{"formula": "ZnIrF7", "sg": "P-1, #2", "xc": "r2SCAN meta-GGA", "volume [Å³/atom]": 15.4}
{"formula": "ordered CsBr0.3Cl0.7", "sg": "Cmmm, #65", "xc": "GGA-PBE", "volume [Å³/atom]": 80.7}
{"formula": "LiB2", "sg": "P6/mmm, #191", "xc": "r2SCAN meta-GGA", "volume [Å³/atom]": 8.8}
{"formula": "TaNiOs2", "sg": "Cmcm, #63", "xc": "r2SCAN meta-GGA", "volume [Å³/atom]": 14.0}
{"formula": "Ag2HfF6", "sg": "P-3m1, #164", "xc": "HSE06 hybrid DFT", "volume [Å³/atom]": 15.7}
{"formula": "Sc6Co16Si7", "sg": "Fm-3m", "xc": "r2SCAN meta-GGA", "volume [Å³/atom]": 12.7}
{"formula": "Ni2TaTe2S", "sg": "P21/m, #11", "xc": "r2SCAN+rVV10", "volume [Å³/atom]": 21.1}
{"formula": "Sr2MnO3F", "sg": "I4mm, #107", "xc": "r2SCAN meta-GGA", "volume [Å³/atom]": 13.5}
{"formula": "Cd3AsSe4Br", "sg": "P63mc, #186", "xc": "r2SCAN+D4", "volume [Å³/atom]": 27.6}
{"formula": "Si3H3OBr7·2H2O", "sg": "P1, #1", "xc": "r2SCAN+D4", "volume [Å³/atom]": 21.5}
{"formula": "KVOF3", "sg": "Pc, #7", "xc": "r2SCAN+rVV10", "volume [Å³/atom]": 14.0}
{"formula": "AgBiOS", "sg": "Pmn21, #31", "xc": "HSE06 hybrid DFT", "volume [Å³/atom]": 18.2}